1. YSeO3F (P21/c), (001) surface, 3.5 Å film: DFT (PBEsol) ionization potential (IP) 7.49 eV